Q: What does r²SCAN give for Sb substituting for Pb in Pb2ZrTiO6 in Pmm2 (1 in 8)?
A: The total magnetic moment per cell is 1 μ_B and the maximum site-projected spin moment is 0.162 μ_B.

Q: What does LDA give for a neutral missing N atom (site 5 of 8) in ordered Si$_{0.5}$Ge$_{2.5}$N$_{4}$ in Cc, no. 9 (28-atom host supercell) (remark: doubtful)?
A: The total magnetic moment per cell is 0.498 μ_B and the maximum site-projected spin moment is 0.191 μ_B.

Task: estimate the r²SCAN result for a substitutional Hg impurity at the Li site in lithium phosphate in P$\bar{4}$3n, no. 218 (1/12 substitution).
Answer: total magnetic moment per cell 1 μ_B and maximum site-projected spin moment 0.421 μ_B

Q: What does WC give for a neutral missing Rb atom in perovskite-type rubidium niobate in Amm2, no. 38 (30-atom host supercell) (remark: doubtful)?
A: The total magnetic moment per cell is 0.114 μ_B and the maximum site-projected spin moment is 0.014 μ_B.

Q: What does PBE give for neutral Si on the Mg site in Mg$_{4}$SnSiO$_{8}$ in F$\bar{4}$3m, no. 216 (28-atom host supercell) (remark: doubtful: the cell isn't fully relaxed)?
A: The total magnetic moment per cell is 0.873 μ_B and the maximum site-projected spin moment is 0.209 μ_B.

Q: What does PBEsol give for a substitutional Ge impurity at the Sb site (4-fold site) in beta-diantimony tetroxide in C2/c, no. 15 (1/12 substitution)?
A: The total magnetic moment per cell is 1 μ_B.

Q: What does mBJ give for O substituting for N (site 2 of 4) in GaAl3N4 in Pm (1 in 16)?
A: The total magnetic moment per cell is 1 μ_B and the maximum site-projected spin moment is 0.131 μ_B.

Task: estimate the PBE result for Mn substituting for Si (site 1 of 3) in Ge5Si3 in R3m (1 in 12) (remark: doubtful: the moment doesn't fit the electron count, so bands are partly filled on this k-mesh).
Answer: total magnetic moment per cell 3.15 μ_B and maximum site-projected spin moment 3.158 μ_B

Task: estimate the PBE result for a substitutional P impurity at the S site in hexagonal cadmium sulphide (biaxial ε$_{∥}$ = +0.75% on (0001), doping level 1/18) (remark: doubtful).
Answer: total magnetic moment per cell 0.250 μ_B and maximum site-projected spin moment 0.065 μ_B

Task: estimate the PBE+D3(BJ) result for a neutral missing W atom in WMoS$_{2}$Se$_{2}$ in P$\bar{6}$m2, no. 187 (24-atom host supercell) (remark: doubtful: the moment doesn't fit the electron count, so bands are partly filled on this k-mesh).
Answer: total magnetic moment per cell 0.740 μ_B and maximum site-projected spin moment 0.119 μ_B

Task: estimate the r²SCAN result for a substitutional Sn impurity at the In site in ScInSi$_{2}$O$_{7}$ in C2, no. 5 (1/4 substitution).
Answer: total magnetic moment per cell 1 μ_B

Task: estimate the r²SCAN result for neutral Y on the Au site in half-Heusler YAuSn (24-atom host supercell) (remark: doubtful: the moment doesn't fit the electron count, so bands are partly filled on this k-mesh).
Answer: total magnetic moment per cell 1.332 μ_B and maximum site-projected spin moment 0.346 μ_B

Task: estimate the PBE result for a neutral Mg vacancy in MgO in Fm-3m (32-atom cell) (remark: doubtful: the moment doesn't fit the electron count, so bands are partly filled on this k-mesh).
Answer: total magnetic moment per cell 1.857 μ_B and maximum site-projected spin moment 0.147 μ_B

Task: estimate the revTPSS result for a substitutional Se impurity at the Br site in vacancy-ordered double perovskite potassium hexabromoplatinate (1/24 substitution).
Answer: total magnetic moment per cell 1 μ_B and maximum site-projected spin moment 0.477 μ_B

Q: What does LDA give for a substitutional Nb impurity at the W site (site 1 of 3) in ordered W$_{0.75}$Mo$_{0.25}$O$_{3}$ in P4, no. 75 (1/6 substitution) (remark: doubtful)?
A: The total magnetic moment per cell is 0.002 μ_B and the maximum site-projected spin moment is 0.000 μ_B.

Q: What does AM05 give for a neutral missing Sc atom (site 2 of 2) in ordered Sc$_{0.6}$Al$_{0.4}$N in R$\bar{3}$m, no. 166 (40-atom host supercell)?
A: The total magnetic moment per cell is 1.09 μ_B and the maximum site-projected spin moment is 0.199 μ_B.

Task: estimate the WC result for Zn substituting for In (site 1 of 2) in InSc2N3 in Amm2 (1 in 4) (remark: doubtful).
Answer: total magnetic moment per cell 0.499 μ_B and maximum site-projected spin moment 0.113 μ_B

Task: estimate the PBE result for neutral Pb on the Te site (next to 5 Pb and 1 Sn) in SnPbTe$_{2}$ in P4/nmm, no. 129 (32-atom host supercell) (remark: doubtful).
Answer: total magnetic moment per cell 0.314 μ_B and maximum site-projected spin moment 0.128 μ_B

Task: estimate the PBE result for a substitutional Sb impurity at the Hf site in hafnium germanate in C2/c, no. 15 (1/4 substitution) (remark: doubtful: the moment doesn't fit the electron count, so bands are partly filled on this k-mesh).
Answer: total magnetic moment per cell 0.579 μ_B and maximum site-projected spin moment 0.102 μ_B

Q: What does PBEsol give for a neutral B vacancy in a sheet of BAs (32-atom cell) (remark: doubtful: the moment doesn't fit the electron count, so bands are partly filled on this k-mesh)?
A: The total magnetic moment per cell is 1.183 μ_B and the maximum site-projected spin moment is 0.120 μ_B.

Task: estimate the PBEsol result for Y substituting for Ca in anhydrite (CaSO4) in Cmcm (16.7% Y) (remark: doubtful: the moment doesn't fit the electron count, so bands are partly filled on this k-mesh).
Answer: total magnetic moment per cell 0.839 μ_B and maximum site-projected spin moment 0.529 μ_B

Task: estimate the PBEsol result for Li substituting for Mg (site 3 of 5) in Mg7ZnO8 in P2/m (14.3% Li).
Answer: total magnetic moment per cell 0.996 μ_B and maximum site-projected spin moment 0.180 μ_B

Q: What does PBE give for a substitutional N impurity at the O site (next to 2 La, 2 Lu and 1 Y) in La$_{2}$YLuO$_{6}$ in Pm, no. 6 (1/24 substitution)?
A: The total magnetic moment per cell is 1 μ_B and the maximum site-projected spin moment is 0.677 μ_B.

Task: estimate the PBE result for a neutral missing In atom in InGaY$_{2}$N$_{4}$ in P$\bar{4}$2m, no. 111 (32-atom host supercell).
Answer: total magnetic moment per cell 3 μ_B and maximum site-projected spin moment 0.374 μ_B